{"compound": "LiInSnO4", "space_group": "Imma", "method": "r2SCAN shifted to the HSE06 gap", "refractive index at 589 nm (along a)": 1.88, "refractive index at 589 nm (along b)": 1.86, "refractive index at 589 nm (along c)": 1.87}
{"compound": "C6H5Cl2NaO4S", "space_group": "P21/c, no. 14", "method": "r2SCAN+rVV10", "electron mass (along b) [m_e]": 2.1, "electron mass (along c) [m_e]": 12}
{"compound": "La2VN2", "space_group": "C2/m, no. 12", "method": "r²SCAN", "resistivity times mean free path along worst axis [×10⁻¹⁶ Ω m²]": 39.5}
{"compound": "Pt12In3Bi", "space_group": "P4/mmm, no. 123", "method": "r²SCAN", "formation energy [eV per atom]": -0.34}
{"compound": "Ba2CeF8", "space_group": "C2/m", "method": "r²SCAN", "formation energy [eV per atom]": -4.13}
{"compound": "RbCu2H3", "space_group": "Cmcm, no. 63", "method": "r²SCAN", "distance to the next valence band [eV]": 0.00}
{"compound": "Fr2NiI5", "space_group": "I4mm, no. 107", "method": "r2SCAN+U+rVV10", "sizes of spin moments (with spin-orbit coupling, Ni) [μB]": 1.31, "net spin moment (with spin-orbit coupling) [μB per formula unit]": 1.08}
{"compound": "Ti4Pd3Au2", "space_group": "C2/m", "method": "r²SCAN", "sizes of spin moments (with spin-orbit coupling, Ti) [μB]": 0.70}